First-principles data

compound	symmetry	case	functional	result
SrCa2Au	P4mm	-	DFT-LDA	mean density of states in a window of roughly ±0.2 eV centred on EF 0.861 states/eV per atom; mean magnitude of the group velocity on the Fermi surface 3.584 10⁵ m/s
cubic HfAl₃	Pm3̄m, No. 221	at 12 GPa	r2SCAN+SOC	mean density of states in a window of roughly ±0.2 eV centred on EF 0.381 states/eV per atom